Computed values

Within r²SCAN, orthorhombic Sr₂Pd₃O₅ (Cmmm) is found to have a density of states within about 0.2 eV of the Fermi level of 0.536 states/eV per atom.

tetragonal Y₃Ni₂Au (P4/mmm) was studied in HSE06, where its lowest optical phonon at the zone centre (negative if imaginary) equals 47.03 cm⁻¹.

Within LDA+SOC, orthorhombic Sr₄SeTe₂S (Cmmm) (remark: doubtful) is found to have a mean electron mass of 0.32 m_e.

Within MACE-MPA-0+D3(BJ) (machine-learned potential), monoclinic SrCaSn₃O₈ (Cm) is found to have a volume of 14.6 Å³/atom.

Within LAK, tetragonal WMo₂ (P4/nmm) (remark: doubtful) is found to have a density of states within about 0.2 eV of the Fermi level of 0.468 states/eV per atom.

Within PET-MAD-S 1.6+D3(BJ) (machine-learned potential), orthorhombic Cu₂ZnSiS₂Te₂ (Fmm2) is found to have an energy of formation of -0.42 eV/atom.

trigonal Cd₈S₇Se (P3m1) was studied in r²SCAN, where its volume equals 25.8 Å³/atom.

orthorhombic Sr₂CdBi₂ (Cmc2₁) was studied in PET-MAD-S 1.6 (machine-learned potential), where its volume equals 35.6 Å³/atom.